HSE06+D3 gives HfZr₂Pt₂Se₁₀ in C2/m a computed energy band gap of 1.03 eV.

HSE06 gives MnCo₂CuN in P2/m a N(E) within ~0.4 eV of EF of 0.180 states/eV per atom, a spin polarisation near the Fermi level of -53.22 % and a largest on-site spin moment of 3.591 Bohr magnetons.

LDA gives a BeZnS₂(112̄0) slab in Cm (5.4 Å thin film) a VBM depth below vacuum of 6.44 eV.

HISS predicts that V₆WGe in Amm2 has a N(E) within ~0.4 eV of EF of 0.753 states/eV per atom.

HSE06 predicts that AcHO2 in P21/m has a minimum nearest-neighbour distance of 0.959 Å.

r2SCAN predicts that the (010) surface of La6PS5 in C2/m (18.6 Å film) has a nearest-neighbor distance averaged over all atoms of 2.909 Å, a distance between the top and bottom atomic planes of the slab of 16.77 Å and a minimum nearest-neighbour distance of 2.815 Å.

r²SCAN+D3(BJ) predicts that MoCuAl4 in I4/mmm has a N(E) within ~0.4 eV of EF of 0.162 states/eV per atom.

HISS gives a LaNiAgSi₂(100) slab in P4/nmm (8.3 Å thin film) a computed energy band gap of 0.00 eV.

LDA predicts that TiCoPtGa in I-4m2 has a N(E) within ~0.2 eV of EF of 0.547 states/eV per atom and a mean magnitude of the group velocity on the Fermi surface of 2.039 10⁵ m/s.

r²SCAN+rVV10 gives the (010) surface of LaCoC in P21/c (9.3 Å film) a workfunction of 2.62 eV.

PBEsol gives a film with its surfaces parallel to the (110) planes of Ca₃Ga₄Si₂ (approximately 8 Å thick, indexed in the unit cell of the ordered structure) a workfunction of 4.02 eV.

r2SCAN gives a neutral N interstitial defect in Ir₂NiCu₂Al₃ in Cmm2 (32-atom supercell) a maximum atomic displacement in the host lattice of 0.206 Å.